Simulation summary

| Crystal | Case | Method | Remark | Binding energy to the surface (negative if bound) [eV] | Adsorption energy relative to ½ F$_{2}$ [eV] |
|---|---|---|---|---|---|
| F adatom on clean amorphous HfO$_{2}$ | surface concentration 0.84E14 cm-2 | HSE06-D3//r2SCAN+rVV10 | not checked against measurements; one small patch, and a learned potential made the glass | -3.15 | -2.38 |